Simulation summary

[DFT-PBEsol] Hg4MgSeTe4 (R3m): energy of formation = -0.28 eV/atom
[hybrid DFT (HSE06)] GeSiC (Imm2): energy of formation = 0.43 eV/atom
[vdW-DF-cx] CaAu2In (P4/mmm): energy of formation = -0.57 eV/atom
[PET-OMat-S (machine-learned potential)] Zr3Au6Fe2Co (C2/m): energy of formation = -0.20 eV/atom
[PBEsol+D3(BJ)] PbMg4Te3Se2 (C2/m) (remark: doubtful: it includes the strain energy of another functional's geometry): energy of formation = -0.84 eV/atom
[DFT (LDA)] BAl2PAs2 (I-4m2): energy of formation = -0.21 eV/atom
[optB86b-vdW] Sr4Ir2Pt2C3N (Fmmm) (remark: doubtful: it includes the strain energy of another functional's geometry): energy of formation = -0.37 eV/atom
[mBEEF] PbSi5C6 (P31m): energy of formation = 0.01 eV/atom
[WC] PbSnSSe (R3m) (remark: doubtful: it includes the strain energy of another functional's geometry): energy of formation = -0.50 eV/atom
[DFT (r2SCAN)] ScZrMn4 (F-43m) (remark: doubtful): energy of formation = -0.06 eV/atom
[r2SCAN+SOC] BaMg2Cu2 (I4/mmm): energy of formation = -0.01 eV/atom
[PET-OMat-S (machine-learned potential)] La2Y2GePTe2 (P2/m): energy of formation = -1.43 eV/atom
[DFT-PBEsol] KGeNO (Pmmn): energy of formation = -0.74 eV/atom
[SCAN+rVV10] Ba2ZrTiO6 (Fm-3m) (remark: doubtful: it includes the strain energy of another functional's geometry): energy of formation = -3.65 eV/atom
[DFT (r2SCAN)] FeB-type zirconium monosilicide: energy of formation = -0.98 eV/atom; vs lab value: formation enthalpy -37 kcal/mol (FeB type, 298 K)
[DFT-PBEsol] BaPt4Au (P-6m2): energy of formation = -0.47 eV/atom